Simulation summary

Formula, Case, Theory, Remark, Result
W(110) whose terrace holds 0.9 F atoms per nm², "etch step *WOF + *F → WOF2(g) (the W is an adatom, and takes F from the terrace), cell area 1.13 nm²", r2SCAN+rVV10, a structure isn't fully relaxed; its electronic state is in doubt; the open-shell product is less sure, ZPE correction to ΔEr to the separated products -0.03 eV
Si(001)-(2×1):H, "reaction SiHSiH3(g) + H* → SiH2(SiH3)* (insertion in a surface bond) at a surface Ge atom next to Ge, surface supercell of 2.36 nm²", r2SCAN+rVV10, a structure isn't fully relaxed, change in the product's energy relative to the separated reactants on including ZPE 0.12 eV
hydrogen-passivated silicon (001) 2×1 surface at +1.5% strain parallel to the surface, "reaction H(g) + H* → H2(g) (abstraction by a radical) at a surface Si atom, surface supercell of 2.44 nm²", r2SCAN+rVV10, -, difference in zero-point energy between the separated products and the separated reactants (products minus reactants) 0.06 eV
pristine Rh(111) surface, "reaction InMe3 → InMe2* + Me* (dissociative adsorption), surface supercell of 0.99 nm²", r2SCAN+rVV10, r2SCAN+rVV10's magnetism here may be an artefact, change in the product's energy relative to the separated reactants on including ZPE -0.04 eV